First-principles data

| compound | case | theory | remark | stable charge state with the Fermi level at the VBM of orthorhombic Hf0.5Zr0.5O2 [e] | thermodynamically stable charge state at EF = E_CBM of orthorhombic Hf0.5Zr0.5O2 [e] |
|---|---|---|---|---|---|
| O vacancy in the interfacial region of orthorhombic Hf0.5Zr0.5O2(100) on amorphous Al2O3 | 3.4 Å into the amorphous Al2O3 from interface 1, at a site bonded to 3 Al | r2SCAN | one site in one model; shallow levels aren't counted; the defect moves or rebonds away from this site; a lower structure may be missing | 2 | 0.00 |